DFT results

crystal  space group  case  theory  remark  E_bind (> 0 attractive, < 0 repulsive) [eV]
Mo  Im-3m  Ti-B pair (Ti on Mo's site and interstitial B), 108-site supercell, 2.23 Å apart, sharing 2 host neighbours, B beside 5 Mo  PBEsol on rescaled r2SCAN geometries  not checked against measurements; the interaction reaches far, so further shells and periodic images may matter  0.008
nickel monosilicide  #62  arsenic–nitrogen pair, where arsenic replaces silicon and nitrogen is displaced from the center of a vacant nickel site,, MnP-type, supercell with 96 lattice sites, 4.15 Å apart after relaxation, sites 3.48 Å apart in the perfect lattice, no host neighbours in common, N next to 3 Si and 1 Ni atoms  PBEsol on rescaled r2SCAN geometries  not checked against measurements; may include binding to the vacancy beside N; the interaction reaches far, so further shells and periodic images may matter  -0.073
ruthenium metal  #194  C-F pair, with C interstitial and F substituting off-center for Ru,, pair at 4.79 Å in a cell of 96 lattice sites, no bridging host atoms, 6 Ru in the first shell of C, 3 in that of F  PBEsol on rescaled r2SCAN geometries  not checked against measurements; may include binding to the vacancy beside F; the interaction reaches far, so further shells and periodic images may matter  0.169
Cu  Fm-3m  Al-W pair (Al on Cu's site and W on Cu's site), 108-site supercell, 3.55 Å apart, on lattice sites 3.57 Å apart, sharing 4 host neighbours  RPBE on rescaled r2SCAN geometries  the same calculation in r2SCAN missed its lab check on indium's pairs in Cu and Ag; may not be converged with the k-mesh  0.054
ruthenium aluminide  #221  pair of hydrogen and oxygen interstitials, CsCl-type structure, 108-site supercell, separation 2.65 Å, 1 shared host neighbour, H with 2 Ru and 2 Al neighbours, O with 2 Al and 2 Ru neighbours  RPBE on rescaled r2SCAN geometries  not checked against measurements  -0.032
aluminum  #225  Cu-Ti complex formed by replacing two Al atoms with one Cu and one Ti, 108-site supercell, pair separation 4.85 Å, lattice-site separation 4.88 Å, 2 common host neighbors  RPBE on rescaled r2SCAN geometries  the same calculation in r2SCAN missed its lab check on indium's pairs in Cu and Ag; may not be converged with the k-mesh  0.029
iridium  #225  F-O pair (both atoms off-center substitutionals on Ir sites), 108-atom supercell, d(F–O) = 2.28 Å, site separation 2.72 Å, no common host neighbours, F coordinated by 2 Ir, O by 3 Ir  PBEsol on rescaled r2SCAN geometries  the same calculation in r2SCAN missed its lab check on indium's pairs in Cu and Ag; may include binding to the vacancies beside the guests; the interaction reaches far, so further shells and periodic images may matter  1.365